compound  symmetry  system  method  result  lab value
V<sub>2</sub>O<sub>5</sub>  No. 12  -  r2SCAN+U+rVV10  incompressibility 101 GPa  V2O5 (Pmmn): bulk modulus = 50 GPa
NaCeZr<sub>2</sub>N<sub>4</sub>  No. 166  -  GGA-PBEsol  D<sub>calc</sub> 6.21 g/cm^3; energy relative to competing phases 50 meV/atom; total DOS at the Fermi energy 0.29 per eV per atom  -
Zr<sub>2</sub>AgH<sub>3</sub>  No. 129  (102) surface plane  r²SCAN  γ<sub>surf</sub> 1.45 J m⁻²  -
Ca<sub>2</sub>SnO<sub>4</sub>  No. 55  -  r²SCAN  electronic contribution to the dielectric constant from r2SCAN 3.66  -
YbHg<sub>2</sub>In  No. 225  -  r2SCAN+rVV10  calculated E<sub>gap</sub> 0.00 eV  -
TaSi<sub>2</sub>AsP<sub>3</sub>  No. 62  -  r²SCAN  incompressibility 40 GPa  -
HfTaB<sub>4</sub>  No. 191  -  r²SCAN  ΔH<sub>f</sub> -0.89 eV per atom  -
PdAl<sub>2</sub>  No. 225  (110) surface plane  r²SCAN  workfunction 4.53 eV  -
LiIrAl<sub>2</sub>  No. 225  (331) surface plane  r²SCAN  γ<sub>surf</sub> 1.49 J m⁻²  -
La<sub>2</sub>WReN<sub>6</sub>  No. 148  neutral V<sub>N</sub> center, N-rich conditions  r²SCAN  defect formation enthalpy ΔH<sub>f</sub> -0.33 eV  -
Sc3HfN  P-3m1  -  r²SCAN  largest atomic magnetic moment 0.38 μB; J<sub>s</sub> 0.00 T; unsigned degree of spin polarisation at E<sub>F</sub> 0.00 %; FM stabilisation energy against the most favourable competing order -6 meV per magnetic atom  -
ZrNbGa<sub>4</sub>  No. 63  -  r²SCAN  D<sub>calc</sub> 7.61 g/cm^3; energy relative to competing phases 30 meV/atom; energy of cohesion 4.39 eV per atom; total DOS at the Fermi energy 0.27 per eV per atom  -
CaSnS<sub>2</sub>  No. 166  H<sub>i</sub> center  the study of a defect (r2SCAN+rVV10, against HSE06's band edges)  mid-gap defect formation energy in the most favourable chemical-potential limit 1.50 eV; formation energy of H_i⁺ at the VBM 1.27 eV  -
Y<sub>4</sub>Pt<sub>2</sub>N  No. 227  He<sub>i</sub> center  GGA-PBEsol  He binding energy (one added atom) -1.80 eV; volume change on inserting one He atom 6.8 Å^3; net spin moment change of the simulation cell after inserting one helium atom 0.00 μB  -
SrCu<sub>2</sub>SiSe<sub>4</sub>  No. 18  -  r2SCANh  volume 23.4 Å³ per atom  -
Sr<sub>2</sub>GeSe<sub>2</sub>S<sub>2</sub>  No. 40  -  r2SCAN+rVV10  D<sub>calc</sub> 4.17 g/cm^3; energy relative to competing phases -20 meV/atom; energy of cohesion 4.38 eV per atom  -
V2OF8  Cc  -  r2SCAN+U+rVV10  E<sub>exf</sub> 15.6 meV/Å^2  -
BaCO<sub>3</sub>·H<sub>2</sub>O  No. 40  -  r2SCAN+rVV10  net spin moment 0.00 μB/atom  -
NaTa7Sn2C6  P-3m1  -  r²SCAN  volume 13.8 Å³ per atom  -
Hf<sub>2</sub>Zr<sub>5</sub>B<sub>4</sub>N<sub>4</sub>  No. 166  (10-17) surface plane  GGA-PBEsol  γ<sub>surf</sub> 2.48 J m⁻²  -
ZnAlON  P41  -  HSE06  calculated E<sub>gap</sub> 3.41 eV  -
Pt<sub>4</sub>Si<sub>7</sub>  No. 194  -  r²SCAN  volume 15.9 Å³ per atom  -
Ti<sub>5</sub>CuAl<sub>4</sub>  No. 83  (130) surface plane  r²SCAN  γ<sub>surf</sub> 1.76 J m⁻²  -
SiC  No. 156  -  r²SCAN  ΔH<sub>f</sub> -0.20 eV per atom  SiC (cubic, beta, F-43m): formation enthalpy = -65.3 kJ/mol (298.15 K)